Task: estimate the harmonic transition-state theory on optB88-vdW//rev-vdW-DF2 result for CH₃OH(ads) → CH₃O(ads) + H(ads) on Ru(101̄5) at a C₂H₅ precoverage of 5.9 nm⁻² (simulation cell of 1.35 nm² in the surface plane) (remark: the same calculation in rev-vdW-DF2 missed its lab check on clean surfaces' barriers; the layer has a lower arrangement that the search missed; the search may have missed a lower arrangement of the layer).
Answer: lg(k_fwd/s⁻¹) at 200 °C 8.5, lg(k_fwd/s⁻¹) at 300 °C 9.2 and lg(k_fwd/s⁻¹) at 400 °C 9.8

Task: estimate the LAK on r²SCAN geometries result for a Zn atom (bonded to 4 O at 1.91 to 2.06 Å) (the lower in coupling of 2 such) in a-InGaZnO (In:Ga:Zn = 1:1:2) (sample 7, generated by quenching, no defect introduced) (remark: such values missed their lab check; a learned potential made the glass; the sign means little, as η is near 1).
Answer: ⁶⁷Zn C_Q 20.1 MHz

Q: What does HSE06 give for F on O's site next to Zr on Al's site in alpha-Al2O3 (space group R-3c) (in its lowest form at each charge) (remark: the spin is unsure; the supercell may bias an open shell's anisotropy; not checked against measurements)?
A: The (0/-1) charge transition level above the VBM at -1.5% hydrostatic volume change is 6.638 eV, the (0/-1) charge transition level above the VBM at +1.5% hydrostatic volume change is 6.675 eV, the thermodynamic transition level ε(0/-1) relative to the valence band maximum under -2% biaxial strain in the (001) plane is 6.944 eV, the CTL (0/-1) from the valence band edge at -1% strain, [100] uniaxial loading, most favourable orientation is 6.694 eV and the CTL (0/-1) from the valence band edge at +1% strain, [100] uniaxial loading, most favourable orientation is 6.584 eV.

Task: estimate the rev-vdW-DF2//r²SCAN+rVV10 result for the removal of one surface atom as SrCl2(g) on initially bare tetragonal SrTiO3(001), SrO-ended, after adsorbing 14.9 HCl per nm² (1.21 nm² cell) (remark: not checked against measurements; a lower structure may exist; a rebuilt layer, which a real surface needn't reach; an upper bound).
Answer: lowest-energy removal cost among the sites examined, any ligands taken off the surface 3.68 eV